Computed values

We ran TASK on extra H atom at an interstitial site near the amorphous Hf₀.₅Zr₀.₅O₂/amorphous SiO₂ interface (1.3 Å into the amorphous SiO2 from interface 1, bonded to 1 O at charge +1, bonded to 1 Si at charge -1) (remark: one site in one model; its depth differs with its charge; the same calculation in HSE06 missed its lab check) and found that its transition level above valence band of amorphous Hf0.5Zr0.5O2 (+1/-1) is 3.24 eV.